Within PW6B95-D3(BJ)//ωB97X-D3(BJ), the gas-phase ligand exchange MoO2Cl2 + SiH3N(CH3)2 → MoO2(N(CH3)2)Cl + SiH3Cl (remark: not checked against measurements) is found to have a heat of reaction ΔH at 298 K of -31.8 kJ/mol.
3C-SiC (space group F-43m) with 0.926% of the Si atoms replaced by B (4.5×10²⁰ cm⁻³) (periodic array of neutral dopants, at the undoped r2SCAN lattice, no spin-orbit coupling) was studied in r2SCAN (remark: not checked against measurements), where its energy of the VBM above the Fermi level for the undoped host at the same hole concentration, assuming rigid bands equals 0.066 eV and its Fermi-level DOS of the undoped crystal in the rigid-band approximation (RBA) at the same hole density p equals 9.5e+21 per eV per cm³.
Within ωB97M-V//ωB97X-D3(BJ), the gas-phase dissociation CrO2Cl⁻ → CrO2 + Cl⁻ (remark: not checked against measurements; the double hybrid and the other functionals disagree) is found to have a dissociation energy at 0 K of 3.51 eV.
A knocked-on arsenic atom in gallium monoarsenide (GaAs) (F-43m) (bonded to 4 Ga, 144-atom cell at 0 K, kicked along [-0.2 -1 -0.57], 29° from pointing at a bonded neighbour, on a line that passes 1.2 Å from the Ga atom 2.1 Å ahead, one trajectory after a recoil of 22.6 eV) was studied in RPBE on r2SCAN geometries (remark: not checked against measurements), where its stored defect energy after relaxation equals 2.40 eV.
The reaction GaCl3(CO)* + 3 H* (on O) → Ga vacancy holding 3 H + GaCl3(CO)(g) at a top Ga atom (originally bonded to 3 O) on bare β-Ga2O3(010) (1.37 nm² cell) was studied in ωB97M-V//r2SCAN+rVV10 (remark: not checked against measurements; a state may be metastable; the surface is metastable, as it has a lower form), where its E_des of the etch product equals 2.59 eV.
Within rev-vdW-DF2//r2SCAN+rVV10, the aminated m-HfO2(001) surface with 3.8 bridging NH2 and 3.8 bridging OH groups per nm², following uptake of 7.6 HCl molecules per nm² (1.05 nm² cell) (remark: a rebuilt layer, which a real surface needn't reach; the starting surface has a lower form) is found to have a surface-modification-induced change in vacuum level relative to the electrostatic potential at the slab center of 0.47 eV.
The reaction phenol → OPh* + H* (by O-H scission) on amorphous Al2O3 with 7.2 OH per nm² (1.11 nm² cell, gas at 10 Pa) was studied in transition-state theory on HSE06-D3(BJ)//r2SCAN+rVV10 (remark: r2SCAN+rVV10 missed its lab check on sticking probabilities; a lower path may exist; includes a surface proton's move; one patch of a glass that a learned potential made; the product can fall back, so it assumes a further step that takes 1 s; the slab has a lower form; with estimated vibrations), where its log₁₀ of the net reaction rate per surface site (s⁻¹) at 150 °C, side reactions ignored equals -2.7, its log₁₀ of the net reaction rate per surface site (s⁻¹) at 250 °C, side reactions ignored equals -3.1, its log₁₀ of the net reaction rate per surface site (s⁻¹) at 350 °C, side reactions ignored equals -4.9 and its log₁₀ of the net reaction rate per surface site (s⁻¹) at 450 °C, side reactions ignored equals -6.2.
Within transition-state theory on HSE06-D3(BJ)//r2SCAN+rVV10, the reaction C7H5O2* + H* → PhCOOH at a full inhibitor layer of benzoic acid (bound by PhCOOH + NH2* → C7H5O2* + NH3; 4.3 per nm²) on non-crystalline Si3N4 with 4.3 surface NH2 and 4.3 surface NH per square nanometer (1.16 nm² cell) (remark: r2SCAN+rVV10 missed its lab check on layers' densities and losses; its edge-sharing tetrahedra may be unusually reactive; one patch of a glass that a learned potential made; other bonds change too; the loss may only thin the layer; the saddle may be that of another motion; the slab has a lower form) is found to have a log₁₀ of the net reaction rate per surface site (s⁻¹) at 150 °C, side reactions ignored of -21.4, a log₁₀ of the net reaction rate per surface site (s⁻¹) at 250 °C, side reactions ignored of -13.6, a log₁₀ of the net reaction rate per surface site (s⁻¹) at 350 °C, side reactions ignored of -8.4 and a log₁₀ of the net reaction rate per surface site (s⁻¹) at 450 °C, side reactions ignored of -4.7.
Al self-diffusion along the Σ19 (331)[1-10] symmetric tilt grain boundary in fcc Al was studied in PBEsol (remark: the same calculation in r2SCAN missed its lab check), where its total activation energy for diffusion along [1-10] equals 0.66 eV.
an isolated neutral He–Sr atom pair (lowest electronic state found) was studied in scalar-relativistic r2SCAN, where its energy of the highest occupied orbital at an internuclear distance of 0.7 Å equals -3.80 eV, its energy of the highest occupied orbital at an internuclear distance of 0.8 Å equals -3.81 eV, its energy of the highest occupied orbital at an internuclear distance of 0.9 Å equals -3.73 eV, its energy of the highest occupied orbital at an internuclear distance of 1 Å equals -3.62 eV, its energy of the highest occupied orbital at an internuclear distance of 1.1 Å equals -3.52 eV and its energy of the highest occupied orbital at an internuclear distance of 1.2 Å equals -3.44 eV.
Within binary-encounter-Bethe (BEB) theory on Hartree-Fock orbitals with an ωB97M-V threshold, gaseous Ni(OH)(Me-amd) (name: (N,N'-dimethylacetamidinato)(hydroxo)nickel) (remark: not checked against measurements; Hartree-Fock's electronic state may differ from DFT's) is found to have a total electron-impact ionization cross section Q_ion(8 eV) of 0.0429 Å², a total electron-impact ionization cross section Q_ion(10 eV) of 0.429 Å², a total electron-impact ionization cross section Q_ion(12 eV) of 0.864 Å², a total electron-impact ionization cross section Q_ion(15 eV) of 2.19 Å², a total electron-impact ionization cross section Q_ion(20 eV) of 5.48 Å² and a total electron-impact ionization cross section Q_ion(30 eV) of 10.9 Å².
Within r2SCAN, an O atom (bonded to 3 In and 1 Zn; 3.03 Å from the defect) at an O vacancy (charge 0; the missing O was bonded to 2 Ga and 1 Zn; nearest metals Ga at 1.4 Å, Ga at 1.7 Å, Zn at 2.0 Å, Zn at 3.0 Å and In at 3.2 Å) in amorphous oxide with a metal composition of In:Ga:Zn = 2:1:2 (remark: not checked against measurements; a learned potential made the glass; with the core hole its sign may differ) is found to have an O 1s binding energy shift without final-state effects, relative to the O average in the defect-free film of 0.06 eV and an initial-state oxygen 1s core-electron binding energy minus that of the same atom without the defect of -0.08 eV.
Within BEEF-vdW on rev-vdW-DF2 geometries, an ordered monolayer of the thiol C4H10S (R-SH → RS* + H*, R = butyl, H* on a surface anion) on bare rutile TiO2(110) (remark: this kind of calculation missed its lab check; sensitive to the slab's thickness; at one density or more, not every molecule is bonded to the surface; at one density or more, protons moved, so the layer isn't quite the equation's product) is found to have a grafting density giving the lowest per-molecule energy (of 2.61, 3.49 and 5.23) of 3.49 molecules/nm².
Hf2Au (I4/mmm) (r2SCAN structure) was studied in HSE06 + Boltzmann transport with a constant mean free path (remark: not checked against measurements), where its [ρ(B) − ρ(0)]/ρ(0) (orbital, B ⊥ J, mean of three axes, Bλ = 100 T nm) equals 0.70 %, its [ρ(B) − ρ(0)]/ρ(0) (orbital, B ⊥ J, mean of three axes, Bλ = 1000 T nm) equals 26 %, its orbital LMR at B × MFP = 100 T nm (mean of three axes) equals 0.50 % and its orbital LMR at B × MFP = 1000 T nm (mean of three axes) equals 14 %.
Within ωB97M-V//ωB97X-D3(BJ), the gas-phase dissociation MoO2Cl2(AsH3)⁺ → MoOCl2(AsH3)⁺ + O (remark: not checked against measurements) is found to have a dissociation energy at 0 K of 3.78 eV.
Within HSE06 on r2SCAN geometries, an O atom (bonded to 3 In at 2.09 to 2.17 Å) in amorphous oxide with a metal composition of In:Ga:Zn = 3:2:1 (defect-free, quenched sample 1) (remark: such values missed their lab check; a learned potential made the glass) is found to have an electric quadrupole coupling constant C_Q of the O-17 nucleus of 3.71 MHz.
Hf on Si's site at the extrinsic stacking fault on (111) in Si (Fd-3m) (charge 0) was studied in HSE06 on r2SCAN geometries (VASP) (remark: not checked against measurements; a lower structure may be missing), where its E_seg at the site nearest the fault plane, negative for binding equals -0.345 eV.
Within dielectric-dependent range-separated hybrid r2SCAN, In on S's site in free-standing monolayer 2H-WS2 (remark: such values missed their lab check) is found to have an ε(+1/0) − E_v of 1.11 eV, an E_c − ε(+1/0) of 1.81 eV, a vacuum-referenced (+1/0) charge transition level of -5.32 eV, an ε(0/-1) − E_v of 2.21 eV, an E_c − ε(0/-1) of 0.72 eV and a vacuum-referenced (0/-1) charge transition level of -4.22 eV.
Pentakis(dimethylamido)tantalum adsorbed on a full inhibitor layer of acetic acid (bound by AcOH + OH* → C2H3O2* + H2O; 0.7 per nm²) on methylated amorphous SiO2 as a model for SiOCH, with 2.8 Si–CH3 nm⁻² and 1.4 OH nm⁻² (1.45 nm² cell) was studied in ωB97M-V//r2SCAN+rVV10 (remark: not checked against measurements; one patch of a glass that a learned potential made; the slab may have a lower form), where its adsorption energy of the intact molecule, negative when bound equals -0.75 eV.
Within r2SCAN, an O atom (bonded to 4 Al at 1.87 to 2.01 Å; 3.8 Å into the amorphous Al2O3 from the electrode's outer plane) in a stack of TaN(001)/amorphous Al2O3/TaN(001) with an excess of 4.8 O atoms nm⁻² (remark: one small model of the interface; the stack has a lower, rebuilt form) is found to have a topological (Bader) charge of O in the ground state of -1.75 e and a number of extra electrons on the core-ionised atom in bands within approximately 1 eV of the Fermi level of 0.00.
Within PBEsol (partly with r2SCAN force constants) + T-matrix and Boltzmann transport, a vacancy on Ga's site in wurtzite GaN (P63mc) (charge -3, no free-carrier scattering, 1e20 defects/cm³, averaged over directions) (remark: the same calculation in r2SCAN missed its lab check on dopants that give free carriers; the defect's scattering is probably a little low; a lower structure may have been missed; this charge state may not be the stable one) is found to have a κ_L (300 K, boundary MFP 20 nm) of 13.6 W m⁻¹ K⁻¹, a κ_L (300 K, boundary MFP 100 nm) of 25.9 W m⁻¹ K⁻¹ and a κ_L (300 K, boundary MFP 1000 nm) of 45.7 W m⁻¹ K⁻¹.
A pair made of a vacancy on the gallium sublattice and hydrogen at an interstitial site in indium gallium zinc oxide (InGaZnO4) (P2/m) (with its cations ordered, in its lowest form at each charge) was studied in HSE06 (remark: not checked against measurements), where its change in charged-state formation energy at E_F = VBM, q = -2, hydrostatic ΔV/V = -1.5% equals 11 meV, its change in charged-state formation energy at E_F = VBM, q = -2, hydrostatic ΔV/V = +1.5% equals -45 meV, its E_form(ε_biax = -2%) − E_form(ε_biax = 0), (001) plane, q = -2, E_F = E_V equals 294 meV, its E_form(ε_biax = +2%) − E_form(ε_biax = 0), (001) plane, q = -2, E_F = E_V equals -400 meV, its ΔE^f (q = -2, E_F = E_v, σ ∥ [100], ε = -1%) equals 26 meV and its ΔE^f (q = -2, E_F = E_v, σ ∥ [100], ε = +1%) equals -35 meV.
the gas-phase reaction MoOS2⁻ → MoOS + S⁻ was studied in ωB97M-V//ωB97X-D3(BJ) (remark: not checked against measurements; unsure, as CCSD(T) disagrees), where its dissociation energy at 0 K equals 5.50 eV.
Within transition-state theory on rev-vdW-DF2//r2SCAN+rVV10, the reaction Hf(NMe2)4 → C8H23HfN4* + H* (by C-H scission; Hf(NMe2)4 = tetrakis(dimethylamido)hafnium) at a full inhibitor layer of 3-hexyne (bound by hexyne → C6H9* + ½ H2; 3.2 per nm²) on clean (0001) surface of ruthenium (1.57 nm² cell, gas at 10 Pa) (remark: not checked against measurements; a product has no bond to the surface, and might desorb; with estimated vibrations) is found to have a log10 of the rate constant of the reverse reaction in s⁻¹ at 250 °C of 5.9.
Within scalar-relativistic MP2, an isolated pair of neutral O and F atoms (lowest electronic state found, relative to the separate atoms) (remark: not checked against measurements) is found to have an interatomic potential at 0.3 Å of 770.6 eV, an interatomic potential at 0.35 Å of 534.6 eV, an interatomic potential at 0.4 Å of 374.2 eV, an interatomic potential at 0.45 Å of 264.8 eV, an interatomic potential at 0.5 Å of 187.6 eV and an interatomic potential at 0.6 Å of 94.90 eV.
Within rev-vdW-DF2, the reaction NbH3Cp2(g) + 4 SiH3N(CH3)2(g) → NbSi2(s) + 2 cyclo[CH(SiH3)CHCHCHCH](g) + 4 CH3NCH2(g) + 13/2 H2(g) (remark: this method missed its lab check, putting depositions too far uphill) is found to have an E_elec(products) − E_elec(reactants) of 5.10 eV, a free energy of reaction, ΔG_r, at 200 °C and a partial pressure of 1 bar for each gas of -0.46 eV, a free energy of reaction, ΔG_r, at 300 °C and a partial pressure of 1 bar for each gas of -1.43 eV and a free energy of reaction, ΔG_r, at 400 °C and a partial pressure of 1 bar for each gas of -2.41 eV.
Within transition-state theory on ωB97M-V//PBE0-D3(BJ), the gas-phase reaction InMe2(O2CH) → InHMe2 + CO2 (remark: not checked against measurements) is found to have a log10 of the high-pressure-limit unimolecular rate constant k∞ in s⁻¹ at 200 °C of -3.5, a log10 of the high-pressure-limit unimolecular rate constant k∞ in s⁻¹ at 300 °C of -0.5 and a log10 of the high-pressure-limit unimolecular rate constant k∞ in s⁻¹ at 400 °C of 1.6.
Within r2SCAN-D4//ωB97X-D3(BJ), the dissociative (e,2e) ionization of gas-phase BH2(OH) to OH⁺ and neutral BH2 (remark: not checked against measurements) is found to have a 0 K thermochemical threshold energy of 19.25 eV.
An O atom (bonded to 3 Ga; 3.85 Å from the defect) at interstitial H (charge -1; as H on metal; nearest metals Ga at 1.7 Å, Ga at 2.2 Å, In at 2.3 Å, In at 2.9 Å and Ga at 3.1 Å) in amorphous In-Ga oxide (In:Ga = 1:1) was studied in LAK on r2SCAN geometries (remark: such values missed their lab check; a learned potential made the glass; usually not the lowest form at this charge; includes a lasting rearrangement of the glass), where its electric quadrupole coupling constant C_Q of the O-17 nucleus equals 4.69 MHz.
Within ωB97M-V/SMD//B3LYP-D4, the aqueous cleavage of the Si-O bond of Si(CH3)3-OSi(OH)3 (a cluster model of a silylated oxide or low-k film) by acetic acid (3 further explicit waters, etchant at 1 mol/L, associative path) (remark: this method missed its lab check) is found to have a relative Gibbs energy of the pre-reactive complex (25 °C, separated reactants as zero) of 13.7 kJ/mol, a ΔG(separated reactants → TS1) for Si-O formation with 2 H transfers at 25 °C of 117.5 kJ/mol, a Gibbs free energy change for forming the intermediate adduct from the separated reactants at 25 °C of 111.7 kJ/mol, a G(TS2) − G(separated reactants) for Si–O bond breaking with H transfer at 25 °C of 113.4 kJ/mol and a G(product complex) − G(separated reactants) at 25 °C of 39.3 kJ/mol.
the 180° domain wall parallel to (21-30) in CdSe (wurtzite, P6_3mc) (an IDB* with a kink every 2½ cells, whose step moves those kinks) was studied in LDA on r2SCAN+rVV10 geometries (remark: not checked against measurements), where its γ_DW equals 126.3 mJ/m² and its Peierls barrier of the domain wall per unit area equals 70.3 mJ/m².
An O atom (bonded to 1 Ga and 3 Zn at 1.95 to 2.07 Å) in amorphous oxide with a metal composition of In:Ga:Zn = 1:1:2 (defect-free, quenched sample 2) was studied in r2SCAN (remark: such values missed their lab check; a learned potential made the glass; the sign means little, as η is near 1), where its electric quadrupole coupling constant C_Q of the O-17 nucleus equals 1.96 MHz and its EFG asymmetry parameter η equals 0.96.